GGA-PBEsol run on Pt6Ni5Si in Cmmm, No. 65, (010) surface plane, 5.8 Å thick film finished: total magnetic moment per atom = 0.3 μB/atom
r²SCAN run on MnNiCu2 in I4/mmm, No. 139, (100) surface plane, 3.5 Å thick film finished: total magnetic moment per atom = 1.2 μB/atom
r²SCAN run on NbFeIrAl in F-43m, No. 216, (110) surface plane, 4.3 Å thick film finished: total magnetic moment per atom = 0.3 μB/atom
DFT-LDA run on ordered Ba0.5Sr0.5Co2O3 in C2/m, No. 12 finished: total magnetic moment per atom = 0.5 μB/atom